Q: What does r²SCAN+rVV10 give for a (100) slab of tetragonal GaAl4P2As3 [I-4m2] (thickness t = 5.9 Å)?
A: The electron affinity is 5.05 eV.

Task: estimate the DFT-PBEsol result for the (001) surface of scheelite-type BaWO4 [I41/a] (6.3 Å film).
Answer: electron affinity 2.11 eV

Task: estimate the rVV10 result for a sheet of AlOCl [Pca21] (2 layers).
Answer: electron affinity 4.17 eV

Q: What does DFT-r2SCAN give for a (010) slab of monoclinic CsHgFCl2 [P2_1/m] (thickness t = 11.2 Å)?
A: The electron affinity is 3.45 eV.